Crystal, Case, Theory, Remark, Result
Q³ α-cristobalite SiO2(101) surface (4.9 SiOH nm⁻²), "band of the O-H stretch of OH bonded to La and Si (one mode per cell) at the reacting site before the step La-O-H* + HfCl4 → La-O-HfCl3* + HCl (earlier: LaCp3 binds at O-H and loses Cp as CpH, then H2O replaces the grafted group's Cp with OH, releasing CpH (twice)), A_cell = 1.6 nm²", DFT-PBEsol, "not checked against measurements; other bonds also changed, which the equation doesn't show", I_IR per cell (E ⊥ surface) 4.5 km/mol
hydroxylated (0001) face of La2O3 in the hexagonal phase with an areal density of 10.0 OH per nm², "band of the symmetric La-O stretch of OH bonded to Hf and two La (mixed with the antisymmetric La-O stretch of O bonded to Hf and three La; skeletal bend at Hf bonded to two Cl and four O; one mode per cell) at the reacting site after the step O-HfCl3* + H2O → O-HfCl2(OH)* + HCl (earlier: HfCl4 binds at O-H and loses Cl as HCl), A_cell = 1.2 nm²", DFT-PBEsol, "not checked against measurements; one of several forms of this termination; the product may have lower forms; less sure, as it couples to atoms that were held; rough, from few k-points", per-cell infrared absorption intensity summed over x and y in the surface plane 63 km/mol
"NH2/NH-terminated β-Si3N4(0001) (6.0 NH2 nm⁻², 6.0 NH nm⁻²)", "band of the twist of NH2 bonded to Hf and Si (mixed with the rock of NH2 bonded to Hf and Si; Si-N stretch of NH2 bonded to Si; the 2nd highest in wavenumber of 3 such; one mode per cell) at the reacting site after the step N-H* + HfBr4 → N-HfBr3* + HBr, A_cell = 1.5 nm²", DFT-PBEsol, not checked against measurements; the product may have lower forms, I_IR per cell (E ⊥ surface) 18 km/mol
clean Si0.5Ge0.5(001) with the 2×1 reconstruction, "band of the symmetric Si-H stretch of SiH2 bonded to two Si (one mode per cell) at the reacting site after the step Si2H6(g) → Si2H5* + H* (at the two atoms of one dimer (bare Si and bare Si)), A_cell = 2.5 nm²", rev-vdW-DF2, not checked against measurements; the product may have lower forms, I_IR per cell (E ⊥ surface) 20 km/mol
clean Si(001)-2×1, "band of the Si-C stretch of CH3 bonded to Si (one mode per cell) at the reacting site after the step SiH3CH3(g) → SiH2CH3* + H* (at the two atoms of one dimer (bare Si and bare Si)), 2.4 nm² cell", DFT-PBEsol, not checked against measurements; the product may have lower forms, I_IR per cell (E ⊥ surface) 12 km/mol
bare Mo(110), "band of the symmetric C-H stretch of CH3 bonded to Ga (one mode per cell) at the reacting site after the step GaMe3 → GaMe2* + Me*, 1.1 nm² cell", r2SCAN+rVV10, not checked against measurements; the product may have lower forms, I_IR per cell (E ⊥ surface) 10 km/mol
a-HfO2 terminated by OH at an areal density of 6.7 nm⁻², "band of the bend of OH bonded to two Hf (the 2nd highest in wavenumber of 4 such; one mode per cell) at the reacting site after the step O-H* + MoO2Cl2 → O-MoO2Cl* + HCl, A_cell = 1.2 nm²", DFT-PBEsol, "not checked against measurements; one small patch, and a learned potential made the glass; the product may have lower forms; rough, from few k-points", per-cell infrared absorption intensity summed over x and y in the surface plane 120 km/mol
bare Ru(0001) surface, "band of the C-H stretch of CH3 bonded to N (the highest in wavenumber of 7 such; 2 modes per cell) at the reacting site after the step Ta(NMe2)5 → Ta(NMe2)4* + NMe2*, A_cell = 1.0 nm²", r2SCAN+rVV10, not checked against measurements; the product may have lower forms, I_IR per cell (E ⊥ surface) 0.1 km/mol